Calculated properties

With DFT (PBE), we obtain for PbTe in P63/mmc a calculated smallest direct gap of 1.100 eV. As measured, PbTe (rocksalt, Fm-3m) has a smallest direct gap of 0.32 eV (300 K, direct).

Calculations on SnSi3C2Ge2 in Cm, monoclinic with DFT (PBE) yield a volume of 16.4 Å³ per atom.